DFT results

formula, symmetry, case, functional, remark, result
monoclinic Sn₄PbSiN₂, "P2/m, no. 10", -, TM, -, DOS within ~0.2 eV of EF 0.400 states/eV per atom
WIr, Cmmm, +1.5% shear strain between [001] and [100], LDA, -, DOS within ~0.2 eV of EF 0.734 states/eV per atom; Fermi velocity averaged over the Fermi surface 4.119 10⁵ m/s
monoclinic KO₂I, "C2/c, no. 15", -, MACE-MPA-0 (machine-learned potential), -, wavenumber of the lowest-lying optical phonon at the Brillouin zone centre (negative if imaginary) 16.73 cm⁻¹
triclinic C₁₀H₁₄O₄Pt, "P1̄, no. 2", -, r2SCAN+rVV10, doubtful, me* 2.57 m₀
Mg5Ag6Ga, Immm, -, PBEsol, without LO-TO splitting, ω_max(Γ) 259 cm⁻¹
Ti4InN2S, P-6m2, "+2.4% biaxial strain in the (11-20) plane, other dimensions held", WC, -, DOS within ~0.2 eV of EF 0.574 states/eV per atom
rhombohedral Si₇Ge₂Sn₅, "R3m, no. 160", ε_biax = -0.8% in the (101̄0) plane, PBEsol, -, average volume per atom 25 Å³ per atom
Pt3Ni3Cd2, Pmmm, no spin, PBEsol, -, average volume per atom 14 Å³ per atom